Simulation summary

Formula, Space group, System, Functional, Remark, Result, experiment
orthorhombic CsCNS(100), Pnma, 12.3 Å thick, PBEsol, -, ionization energy 5.56 eV, -
rhombohedral InBP2(11-20), R3m, 7.4 Å thick, PBE, -, mean distance to the nearest neighbour 2.096 Å; distance between the film's outermost nuclei 6.594 Å; shortest distance between two atoms 1.925 Å, -
cubic zinc oxide (ZnO), F-43m, "neutral F interstitial (F(i)), Zn-rich limit, 32-atom supercell", PBE, -, formation energy 0.32 eV, -
trigonal barium strontium zirconium oxide (Ba2SrZr3O9), P-3m1, -, rigid-ion Morse (force field), -, transverse speed of sound in a polycrystal 4.172 km/s; elastic Debye temperature 564.4 K, -
hexagonal tantalum niobium nitride (TaNbN2), P-6m2, -, r2SCAN+SOC, doubtful: it includes the strain energy of another functional's geometry, formation energy -1.27 eV per atom, -
beta-Si3N4, P63/m, "(0001) surface, 4.4 Å film", PBE, -, ionization energy 5.84 eV, -
monoclinic gallium aluminum oxide (Ga3AlO6), Cm, "neutral Ga on the Al site (Ga(Al)), 40-atom cell, μi = μi(pure element)", r2SCAN, doubtful: it includes the strain energy of another functional's geometry, formation energy 3.00 eV, -
zinc-blende SiGe(110), F-43m, 4.0 Å thick hydrogen-passivated film, HSE06@PBE, -, electron affinity 2.55 eV, -
orthorhombic intermetallic VCoAg(100), Imm2, 6.0 Å thick, PBE, doubtful, mean distance to the nearest neighbour 2.343 Å; distance between the film's outermost nuclei 5.095 Å; shortest distance between two atoms 2.221 Å, -
Sc4InN5, I4/m, "(100) surface, 14.4 Å film", PBE, -, mean distance to the nearest neighbour 2.169 Å; distance between the film's outermost nuclei 13.56 Å; shortest distance between two atoms 2.014 Å, -
rhombohedral lithium silver tantalum oxide (LiAgTa2O6), R3, -, PBE, -, theoretical widest gap near the Fermi level 2.212 eV; theoretical gap between filled and empty levels 2.212 eV, -
rock-salt InN, Fm-3m, -, PBE+D3, doubtful, density of states within about 0.4 eV of the Fermi level 0.042 states/eV per atom, -
Al2CS, P3m1, -, PBEsol, -, electron effective mass 0.37 electron masses, -
orthorhombic BaSrF2Cl2(110), Imma, 6.5 Å thick, HSE06@PBE, -, theoretical band gap 6.28 eV, -
trigonal IrAsI, P3m1, "nanosheet, 3L", PBE, -, density of states within about 0.2 eV of the Fermi level 0.555 states/eV per atom, -
tetragonal KNa2AsO4(100), I-42m, 14.3 Å thick, PBEsol, -, ionization energy 6.24 eV, -
tetragonal intermetallic NiAl4, I4/m, -, PBE, -, formation energy -0.18 eV per atom, -
cubic tin lead selenide (Sn3PbSe4), Pm-3m, -, PBEsol, -, highest zone-centre vibration of the computed cell 107.3 cm⁻¹; energy of mixing from SnSe and PbSe in the Fm-3m structure 4.233 meV/atom, -
Rh2O3(II)-type Al2O3(100), -, 7.1 Å thick, HSE06, -, theoretical smallest direct gap 5.603 eV, "bulk Al2O3 (α, corundum, R-3c): band gap = 8.75 eV"
rhombohedral zinc titanium oxide (Zn2Ti3O8), R-3m, "(0001)-oriented surface, 9.4 Å thick", PBEsol, -, mean distance to the nearest neighbour 1.926 Å; distance between the film's outermost nuclei 7.208 Å; shortest distance between two atoms 1.882 Å, -
2H-WSe2, -, "Cl at the Se position (Cl(Se)), on 1 of 16 sublattice sites", r2SCANh, -, theoretical gap between filled and empty levels 0.000 eV, -
Mo6InSe8 Chevrel phase, -, "S at the Se position (S(Se)) (3-fold site), on 1 of 16 sublattice sites", PBEsol, -, density of states within about 0.4 eV of the Fermi level 0.549 states/eV per atom, -
hexagonal intermetallic ThNiIn, P-62m, -, r2SCAN, -, formation energy -0.53 eV per atom, -
orthorhombic zirconium cobalt hydride (ZrCoH3), Cmcm, "(100)-oriented surface, 7.1 Å thick", PBE, -, density of states within about 0.2 eV of the Fermi level 0.430 states/eV per atom; spin polarisation near the Fermi level 25.75 %; largest spin moment on one atom 0.753 μB, -
ScBi2SbTe6, -, nanosheet, PBE, doubtful, ionization energy 4.82 eV, -
triclinic Al5InGa2P6As2, P1, "neutral As on the P site (As(P)) (site 6 of 6), calculated in a cell of 32 atoms", r2SCAN, -, mean outward shift of the defect site's first shell of neighbours 0.057 Å; largest shift of a host atom 0.061 Å, -
monoclinic SnSiGe(010), Cm, 4.2 Å thick hydrogen-passivated film, PBE0, -, theoretical band gap 3.28 eV, -
GeTe, -, nanosheet, PBE0@PBE, -, electron affinity 2.91 eV, -
fluorite-type PtAl2, -, -, PBE, -, density of states within about 0.2 eV of the Fermi level 0.394 states/eV per atom; mean Fermi velocity 9.879 10⁵ m/s, -
triclinic GeSi2, P1, "As at the Ge position (As(Ge)) (next to 1 Ge and 3 Si), on 1 of 8 sublattice sites", PBEsol, -, theoretical widest gap near the Fermi level 0.245 eV; theoretical gap between filled and empty levels 0.000 eV, -
Cd3HgTe4, Cm, -, Stillinger-Weber (force field), -, volume 33.9 Å³ per atom, -
hexagonal lithium silver phosphide (Li2AgP), P63/mmc, "(0001)-oriented surface, 7.7 Å thick", PBE, -, surface energy 0.44 J/m², -